formula, symmetry, system, method, elastic constant C44 [GPa], Poisson's ratio (Hill average), longitudinal speed of sound in a polycrystal [km/s], transverse speed of sound in a polycrystal [km/s], elastic Debye temperature [K]
SrIn2SnO6, R-3, -, SevenNet-0 (machine-learned potential), 26.67, 0.297, 5.128, 2.753, 362.9
rhombohedral KGdSe2, R-3m, on the lattice of GdTlSe2, MACE-MPA-0 (machine-learned potential), 18.10, 0.234, 3.555, 2.094, 221.7
tetragonal Pt3CoY2Si4, P-4m2, -, SevenNet-0 (machine-learned potential), 31.67, 0.409, 4.399, 1.724, 227.2
trigonal Sc4Sb2SiP, P-3m1, -, MACE-MPA-0 (machine-learned potential), 60.73, 0.322, 4.951, 2.539, 301.2
tetragonal CdAu2SiTe4, I-42m, -, PBEsol, 23.70, 0.364, 3.265, 1.508, 162.5
cubic GaAu2, Fm-3m, -, AM05, 18.94, 0.460, 3.053, 0.834, 107.4
Hf6RuTeSe, P-6, -, PET-OMat-S (machine-learned potential), 66.08, 0.323, 3.789, 1.939, 236.7
hexagonal Co3FeHf2, P63/mmc, -, PET-OMat-S (machine-learned potential), 55.94, 0.302, 4.468, 2.380, 331.3